First-principles data

Formula  Case  Functional  Remark  Result
Ta<sub>2</sub>O<sub>5</sub> (amorphous)  reaction Ta-O + H2S → Ta-SH + H-O of one molecule with one Ta-O bond, at the saddle point for breaking a typical 2.02 Å bond between the Ta under attack (6 O neighbors) and the leaving O (2 Ta neighbors, bond angle 167°)  r2SCAN+rVV10  a learned potential made the glass; the attacked bond doesn't fully break  partial-Hessian imaginary frequency (remaining host atoms fixed) 643 cm⁻¹; distance between the attacked Ta and the leaving O 2.20 Å; distance from the molecule-derived S to the attacked Ta site 2.59 Å; d(S_molecule–H_transferred) 1.80 Å; d(O_leaving–H_transferred) 1.15 Å
H-containing amorphous SiOCN (11 at.% H, simulated as Si<sub>40</sub>O<sub>40</sub>N<sub>18</sub>C<sub>10</sub>H<sub>14</sub>)  reaction Si-C + CH3OH → Si-OCH3 + H-C of one molecule with one Si-C bond, at one 1.86 Å bond picked as typical, with the attacked Si bonded to 2 O, 1 N and 1 C, and the leaving C to 2 H and 2 Si at angles of 109°, 110° and 112° to the bond, at the transition state  r2SCAN+rVV10  the glass is a bond-switching model  partial-Hessian imaginary frequency (remaining host atoms fixed) 528 cm⁻¹; distance between the attacked Si and the leaving C 2.13 Å; distance from the molecule-derived O to the attacked Si site 1.92 Å; d(O_molecule–H_transferred) 1.45 Å; d(C_leaving–H_transferred) 1.21 Å